| crystal | case | theory | remark | result |
|---|---|---|---|---|
| single Ru adatom on the Mo(110) surface alloy with 25 at.% Al in the outermost layer | - | r²SCAN+rVV10 | the added element's arrangement is assumed | distance to the nearest Mo atom (at the easiest hop's saddle) 2.21 Å; height above the clean surface's outermost atom (at the easiest hop's saddle) 1.61 Å; Bader charge (at the easiest hop's saddle) -0.99 e; magnitude of its Hirshfeld spin moment (at the easiest hop's saddle) 0.00 μB |
| P21/c monoclinic phase of ZrO2 with Ge dopants occupying 6.25% of cation sites | zero stress, one Zr30Ge2O64 special quasirandom structure (SQS) | HSE06 on r²SCAN+rVV10 geometries | not checked against measurements | energy relative to the polar Pca21 phase -55.8 meV per formula unit |
| AlN(0001) with 3/4 ML NH2 and 1/4 ML NH3 on the top-layer Al atoms | reaction N-H* + SiMe3(NMe2) → N-SiMe3* + HNMe2 (SiMe3(NMe2) = (dimethylamino)trimethylsilane), in-plane cell area 1.00 nm² | HSE06-D3(BJ)//r²SCAN+rVV10 | not checked against measurements; the polar slab has an unscreened field | reaction energy (from the separated reactants to the adsorbed products) 0.15 eV; reaction energy (from the separated reactants to the separated products) 0.60 eV; desorption energy of the gaseous product 0.45 eV |
| one Cd atom on free-standing monolayer h-BN with a single B vacancy whose 3 rim atoms are replaced by O | - | HSE06+rVV10 on r²SCAN+rVV10 geometries | not checked against measurements | barrier to pass through the sheet from where it lands 4.71 eV |